DFT results

compound & system & method & remark & share of sites most stable in charge state 0 [%] \\
\hline
V_O in amorphous In-Ga-Zn-O (In:Ga:Zn = 2:3:1 at. ratio) & 32 sampled sites that can trap electrons, Fermi level at the conduction band minimum & DFT (r2SCAN) & a learned potential made the glass; not checked against measurements & 19 \\